Simulation summary

Task: estimate the MACE-MPA-0 (machine-learned potential) result for ordered Sn0.5Ge0.5 (Imm2) (+2% uniaxial strain along [010], other dimensions held).
Answer: strain energy 2.326 meV atom⁻¹ and applied uniaxial stress (σ > 0 for tension) 1.235 GPa

Task: estimate the PET-MAD-S 1.6 (machine-learned potential) result for HfZr4CN4 (R3m) (-3% biaxial strain in the (0001) plane).
Answer: strain energy 28.75 meV atom⁻¹ and half-trace of the in-plane stress tensor (compression negative) -12.93 GPa

Task: estimate the DFT-PBEsol result for hexagonal Rb3Sb (P63/mmc) (+2.4% biaxial strain in the (0001) plane).
Answer: strain energy 4.530 meV atom⁻¹ and half-trace of the in-plane stress tensor (compression negative) 0.621 GPa

Q: What does revPBE give for ilmenite NaSbO3 (R-3) (-1.2% biaxial strain in the (0001) plane)?
A: The strain energy is 3.144 meV atom⁻¹ and the half-trace of the in-plane stress tensor (compression negative) is -2.948 GPa.

Task: estimate the vdW-DF-cx result for an ultrathin sheet of MgI2 (+1.6% uniaxial strain in its plane, at right angles to a shortest lattice vector, other dimensions held).
Answer: strain energy 1.353 meV atom⁻¹ and 2D uniaxial stress σ (positive in tension) 0.513 N/m

Task: estimate the PET-OMAD-S (machine-learned potential) result for ordered Rb0.5K0.5H2N (Pm) (+1.5% uniaxial strain along [100], other dimensions held).
Answer: strain energy 0.290 meV atom⁻¹ and applied uniaxial stress (σ > 0 for tension) 0.436 GPa

Q: What does MACE-MPA-0 (machine-learned potential) give for wurtzite BeSe (P63mc) (-1.5% biaxial strain in the (0001) plane)?
A: The strain energy is 4.672 meV atom⁻¹ and the half-trace of the in-plane stress tensor (compression negative) is -2.833 GPa.

Q: What does PET-OMat-S (machine-learned potential) give for ordered InAs0.5Sb0.5 (P3m1) (+3% uniaxial strain along [0001], other dimensions held)?
A: The strain energy is 7.938 meV atom⁻¹ and the applied uniaxial stress (σ > 0 for tension) is 2.419 GPa.

Q: What does rigid-ion Morse (force field) give for Co3Al2GeO8 (Imm2) (-2.25% uniaxial strain along [100], other dimensions held)?
A: The strain energy is 4.930 meV atom⁻¹ and the applied uniaxial stress (σ > 0 for tension) is -7.301 GPa.

Q: What does rev-vdW-DF2 give for GeBiSb3Te7 (P3m1) (+0.5% biaxial strain in the (0001) plane)?
A: The strain energy is 0.331 meV atom⁻¹ and the half-trace of the in-plane stress tensor (compression negative) is 0.342 GPa.

Q: What does DFT-PBEsol give for Sr2HfTiO6 (I4/m) (+3% biaxial strain in the (001) plane)?
A: The strain energy is 20.68 meV atom⁻¹ and the half-trace of the in-plane stress tensor (compression negative) is 8.698 GPa.

Q: What does MACE-MPA-0 (machine-learned potential) give for YbScSi2 (Amm2) (+1.5% biaxial strain in the (100) plane)?
A: The strain energy is 3.949 meV atom⁻¹ and the half-trace of the in-plane stress tensor (compression negative) is 2.023 GPa.

Task: estimate the DFT-PBE result for AlB2N3 (Imm2) (+0.75% shear strain between [010] and [001]).
Answer: strain energy 0.367 meV atom⁻¹ and shear stress τ 2.129 GPa

Task: estimate the DFT-PBE result for rutile TiO2 (P42/mnm) (+2.4% biaxial strain in the (100) plane, other dimensions held).
Answer: strain energy 18.78 meV atom⁻¹ and half-trace of the in-plane stress tensor (compression negative) 11.14 GPa

Task: estimate the PET-OMat-S (machine-learned potential) result for VWO5 (Pmm2) (+3% biaxial strain in the (001) plane).
Answer: strain energy 27.80 meV atom⁻¹ and half-trace of the in-plane stress tensor (compression negative) 10.37 GPa

Q: What does DFT-r2SCAN give for ordered In0.5Ga0.5P (P3m1) (-2.4% biaxial strain in the (0001) plane)?
A: The strain energy is 14.67 meV atom⁻¹ and the half-trace of the in-plane stress tensor (compression negative) is -4.356 GPa.

Q: What does optB88-vdW give for NaLuO2 (I41/amd) (+2.25% biaxial strain in the (001) plane)?
A: The strain energy is 10.71 meV atom⁻¹ and the half-trace of the in-plane stress tensor (compression negative) is 5.623 GPa.

Task: estimate the DFT-PBE result for ordered Sn0.5Si0.5O2 (Cmmm) (-3% biaxial strain in the (001) plane, other dimensions held).
Answer: strain energy 30.66 meV atom⁻¹ and half-trace of the in-plane stress tensor (compression negative) -17.43 GPa

Task: estimate the PET-OMAD-S (machine-learned potential) result for Ru3Sb4 (C2/m) (+0.75% uniaxial strain along [010]).
Answer: strain energy 0.387 meV atom⁻¹ and applied uniaxial stress (σ > 0 for tension) 0.871 GPa

Task: estimate the PET-OMat-S (machine-learned potential) result for ordered Sn1.5Ge0.5C (P63mc) (-0.75% biaxial strain in the (0001) plane).
Answer: strain energy 0.664 meV atom⁻¹ and half-trace of the in-plane stress tensor (compression negative) -0.671 GPa

Q: What does PET-OMat-S (machine-learned potential) give for fluorite-type LuH2 (Fm-3m) (-2% biaxial strain in the (001) plane)?
A: The strain energy is 3.688 meV atom⁻¹ and the half-trace of the in-plane stress tensor (compression negative) is -2.938 GPa.

Q: What does MACE-MPA-0 (machine-learned potential) give for ZrFe6Ge6 (P6/mmm) (+1.2% biaxial strain in the (11-20) plane)?
A: The strain energy is 3.473 meV atom⁻¹ and the half-trace of the in-plane stress tensor (compression negative) is 3.278 GPa.

Task: estimate the DFT-PBEsol result for Y3Sc4GaN8 (Pmmm) (-1% uniaxial strain along [100]).
Answer: strain energy 1.278 meV atom⁻¹ and applied uniaxial stress (σ > 0 for tension) -3.364 GPa

Task: estimate the PET-OMat-S (machine-learned potential) result for Fe3Co3Si2 (R3m) (-4.5% biaxial strain in the (0001) plane).
Answer: strain energy 64.13 meV atom⁻¹ and half-trace of the in-plane stress tensor (compression negative) -21.80 GPa